Computed values

According to HSE06+D3, TeAsI (P2₁/m) (+2.4% biaxial strain in the (100) plane) has a calculated bandgap of 1.28 eV. At the rSCAN level, TiAu₂K₂Se₄ (C222) shows an atomic volume of 27.1 A^3/atom. According to BEEF-vdW, PtAg₄ (R3̄m) has a ΔHf of -0.02 eV atom⁻¹. According to r²SCAN, Ru₃Mo (Pmm2) has an a-axis lattice constant of 2.749 Å, a b-axis length of 4.332 Å, a lattice parameter c of 4.717 Å, a mass per unit volume of 11.80 g/cm3, a mean nearest-neighbour distance of 2.676 Å and a shortest Ru–X distance (X in the first shell) of 2.666 Å. At the PBEsol level, Zn₄Li₆Sr (P6̄m2) shows an electronic DOS in a window of about ±0.4 eV centered on the Fermi energy of 0.488 states/eV per atom. At the vdW-DF level, ZnCd₃S₂Se₂ (P3m1) shows a ΔHf of -0.76 eV atom⁻¹. According to PBEsol, BaMnAl6 (P4/mmm) has an electronic DOS in a window of about ±0.2 eV centered on the Fermi energy of 0.539 states/eV per atom, a spin polarisation near the Fermi level of -33.33 %, a maximum local spin moment of 2.541 μB, a magnetocrystalline anisotropy energy (MAE, easy axis positive) of -0.033 meV atom⁻¹, an E_MCA/V (easy axis positive) of -0.259 MJ/m³ and an orbital magnetic moment μL of the most magnetic species of 0.021 μB. According to r²SCAN, Pt₂Ni₃Co₃ (R3m) has a mass per unit volume of 12.54 g/cm3, a mean nearest-neighbour distance of 2.500 Å, an a-axis lattice constant of 4.106 Å, a lattice parameter c of 20.22 Å and a mean distance d_avg of the 8 nearest atoms from the Pt site of 2.519 Å. According to PBEsol, Al₄GaPAs₄ (Imm2) has a frequency of the lowest Γ-point optical mode (negative values denote imaginary frequencies) of 65.04 1/cm. At the r²SCAN level, In₄Ga₃As₄Sb₃ (R3m) (at 2 GPa) shows an atomic volume of 27.7 A^3/atom. At the DSH level, Sc₂Si₄O₁₁ (P1̄) shows a calculated bandgap of 8.43 eV. At the MACE-MPA-0 (machine-learned potential) level, In₂Sr₄C (I4₁/amd) shows an atomic volume of 31.8 A^3/atom. At the PBEsol level, Mg₂K₃F₇ (I4/mmm) (-1% biaxial strain in the (001) plane) shows an atomic volume of 13.7 A^3/atom. At the PBEsol+DMFT level, Pd₁₂Pt₃Fe (P4/mmm) (at 2.5 GPa) shows a calculated bandgap of 0.00 eV. At the PBEsol level, Cu₃V (P6₃/mmc) shows an atomic volume of 12.1 A^3/atom. At the r²SCAN level, SnRh₁₀Ge₅ (Pm) (+1.5% biaxial strain in the (001) plane) shows a calculated bandgap of 0.00 eV.